| crystal | symmetry | theory | remark | result |
|---|---|---|---|---|
| Y2C3N6 | R-3c | r²SCAN shifted to the HSE06 gap | - | onset of direct absorption at 1 per μm 5.32 eV; calculated onset above band gap 0.09 eV; onset of direct absorption at 10 per μm 5.32 eV; direct absorption at 589 nm 0.00 per μm; efficiency of an ideal solar cell 0.5 μm thick by direct absorption 0.0 % |
| Au2Cu3Ni2 | C2/m | r2SCAN | - | plasma frequency 5.02 eV; rms Fermi velocity 5.48 ×10⁵ m/s; resistivity times mean free path 11.6 ×10⁻¹⁶ Ω m²; lowest plasma frequency 4.67 eV; highest plasma frequency 5.34 eV; resistivity times mean free path along best axis 10.5 ×10⁻¹⁶ Ω m² |
| Cs3BiSb2O6 | P-3m1 | r²SCAN + SOC | - | valence spin splitting 0.00 meV; valence spin splitting coefficient α 0.00 eV Å; conduction spin splitting 0.00 meV; conduction spin splitting coefficient α 0.00 eV Å |
| Ir3Co | I4/mmm | r2SCAN | - | unscreened plasma energy of free electrons 6.51 eV; least unscreened plasma energy over polarisations 5.83 eV; plasmonic quality −ε1/ε2 at 633 nm 0.26; sunlight absorbed by an opaque piece 27 %; daylight through a 10 nm film 8 %; width of hyperbolic range 0.00 eV |
| Pt6NiFe | P4/mmm | r2SCAN | - | formation energy -0.2 eV per atom |
| C10H20N2O8 | Pc | r²SCAN+rVV10 | - | nearest neighbours (H–O) 0.97 Å; nearest neighbours (H–N) 1.04 Å; nearest neighbours (C–H) 1.09 Å; nearest neighbours (C–O) 1.22 Å |
| Y5Ge2Sb | I4/mcm | r2SCAN | metallic, and in good metals electrons carry most of the heat | bulk over shear modulus 1.69; longitudinal sound speed 4.55 km/s; transverse sound speed 2.62 km/s; mean sound speed 2.91 km/s; Debye temperature 292 K; minimum lattice thermal conductivity 0.62 W/(m K) |
| CrSrF5 | P21/c | r²SCAN+U | - | formation energy -3.6 eV per atom |
| KLi3PbO4 | P-1 | r2SCAN | - | bulk modulus 67 GPa |
| EuCuTeO6 | P-31c | r2SCAN | - | distance to the next valence band of its spin 0.00 eV |
| Ag5SbO4 | C2/m | r2SCAN | - | field gradient Vzz (Sb) -23.1 ×10²¹ V/m²; field gradient's asymmetry (Sb) 0.50; quadrupole coupling size (Sb) 304 MHz; highest NQR line (Sb) 87.2 MHz |
| Ti2PtCu | P4/mmm | r2SCAN | - | formation energy -0.6 eV per atom |